* orthorhombic ordered In0.25Al0.75As0.75Sb0.25 [Amm2, No. 38]: SevenNet-l3i5 (machine-learned potential) bulk elastic modulus 58 GPa
* orthorhombic YAu4Ga [Cmmm, No. 65], same cell size and shape as YCu4Ga: GGA-PBEsol density of states N(E) averaged over approximately E_F ± 0.2 eV 0.448 states/eV per atom, Voigt–Reuss–Hill shear modulus 111.9 GPa, Young's modulus (Voigt–Reuss–Hill average) 308.8 GPa, isotropic Poisson ratio (VRH) 0.380, polycrystalline longitudinal elastic wave velocity v_l 5.699 km s⁻¹, polycrystalline transverse sound velocity 2.510 km s⁻¹
* tetragonal Ba2Cu2AsSbF2 [P4mm, No. 99], (001) biaxial strain, ε_∥ = +2.4%, ε_⊥ = 0: r²SCAN (remark: doubtful) elastic strain energy 9.556 meV per atom
* hexagonal La2O3 [P-3m1, No. 164]: WC (remark: doubtful) direction-averaged hole mass m_h (harmonic mean) 1.533 m0
* monoclinic CsCuAs [C2/m, No. 12], (100) biaxial strain, ε = -1%: r²SCAN average volume per atom 31.0 Å3/atom
* hexagonal BaAgBi [P6_3/mmc, No. 194], (11-20) biaxial strain, ε_∥ = +3%, ε_⊥ = 0: GGA-PBEsol elastic strain energy 14.16 meV per atom, mean in-plane stress σ_∥ (positive = tensile) 2.320 GPa
* Ti5WCo4 [P4/mmm]: EAM (force field) Voigt–Reuss–Hill shear modulus 47.00 GPa, Young's modulus (Voigt–Reuss–Hill average) 127.0 GPa, elastic stiffness coefficient c11 166.8 GPa, elastic stiffness coefficient c12 130.4 GPa, elastic stiffness coefficient c13 131.8 GPa, elastic stiffness coefficient c33 162.8 GPa
* rock-salt GaTe, +1.5% uniaxial strain parallel to [001]: MACE-MPA-0 (machine-learned potential) elastic strain energy 1.245 meV per atom, σ (uniaxial, tension positive) 0.991 GPa